Computed values

Formula; System; Theory; Remark; Result
near-interfacial O_i defect in an a-Al2O3/a-InGa3Zn2O8 stack; depth of 0.2 Å in amorphous InGa3Zn2O8 from interface 1, 1 O neighbor(s) in charge state +2, 2 Ga and 2 Zn neighbor(s) in charge state -2; DFT (r2SCAN); "one site in one model; the glass itself may hold the carrier; includes a wider rearrangement of the stack; the same calculation in HSE06 missed its lab check"; (+2/+1) charge transition level above the VBM of amorphous InGa3Zn2O8 0.28 eV
near-interfacial V_O defect with one N atom added, a-HfO2 on a-InGa3Zn2O8; 1.0 Å into the a-HfO2 from interface 1; HISS; "one site in one model; the defect moves or rebonds away from this site; includes a wider rearrangement of the stack; the same calculation in HSE06 missed its lab check"; "(+5/+4) charge transition level above the VBM of amorphous InGa3Zn2O8 2.50 eV; (+4/-1) charge transition level above the VBM of amorphous InGa3Zn2O8 3.09 eV"